NbNi₇ (space group Fm3̄m) by DFT-PBEsol => G_Hill 93.72 GPa, modulus of elasticity (Hill average) 247.1 GPa, second-order elastic constant C11 298.8 GPa, second-order elastic constant C12 190.5 GPa, second-order elastic constant C44 135.2 GPa, Poisson's ratio (Voigt–Reuss–Hill average) 0.318
NbZrCoSi2 (space group C2/m) by DFT (r2SCAN) => ΔEf -0.79 eV per atom
PbSi₄O₉ (space group C2) by DFT-PBEsol => V/N 11.1 Å^3/atom
Pt7Co (space group Fm-3m) by DFT-PBEsol (remark: doubtful) => magnetization M 0.47 μ_B/atom
La₃CuHfSe₇ (space group P6₃) by r2SCANh => theoretical direct band gap 2.804 eV
C₇H₇IN₂Se (space group P1̄), under 2 GPa pressure by HSE06+D3 => unit-cell parameter a 5.110 Å, b-axis lattice constant 8.651 Å, lattice parameter c 9.545 Å, calculated density 2.609 g/cm^3, ⟨dNN⟩ 1.208 Å, mean distance between the Se site and its first-shell neighbors 1.848 Å
TiSn2S6 (space group R-3) by rev-vdW-DF2 => average DOS within approximately ±0.2 eV of the Fermi level 0.173 states/eV per atom
copper(II) hexafluorozirconate (space group R3̄) by mBEEF => magnetization M 0.12 μ_B/atom
α-niobium(IV) oxide (space group I4₁/a), under biaxial strain of +1% in the (001) plane by hybrid DFT (HSE06) => theoretical direct band gap 1.591 eV, strain energy 2.644 meV per atom, avg. in-plane stress (+ = tension) 3.691 GPa
KNaBeGeF₆ (space group R3) by revM06 => theoretical bandgap energy 7.66 eV
Lu₆WO₁₂ (space group R3̄) by DFT (r2SCAN) => ΔEf -3.63 eV per atom
Ca₂N₂Br (space group C2/c), under biaxial strain of +0.5% in the (010) plane by v2-sregTM (remark: doubtful: the average over energy may be far from the value at the Fermi level itself, and can even change the other way) => average DOS within approximately ±0.2 eV of the Fermi level 0.394 states/eV per atom
rhombohedral elemental bismuth (space group R3̄m), uniaxial ε_[112̄0] = +1.5%, ε⊥ = 0 by DFT-PBEsol => strain energy 1.724 meV per atom, σ (uniaxial, tension positive) 1.112 GPa
MnPb₂ (space group I4/mcm) by DFT-PBEsol (remark: not the ground state; doubtful) => magneto-crystalline anisotropy energy per atom (positive values indicate an easy axis) 0.714 meV per atom, Ku 5.109 MJ/m³
AgCu₈In₃ (space group R3m) by PET-OMat-S (machine-learned potential) => second-order elastic constant C44 36.92 GPa, Poisson's ratio (Voigt–Reuss–Hill average) 0.330, polycrystalline P-wave velocity 4.188 km/s, polycrystalline shear wave velocity 2.112 km/s, Debye temperature ΘD from the average sound velocity 286.9 K
CdO (space group Fm-3m), +2% biaxial strain in the (001) plane by v2-sregTM => average DOS within approximately ±0.2 eV of the Fermi level 0.165 states/eV per atom, mean Fermi velocity ⟨vF⟩ 2.145 10⁵ m/s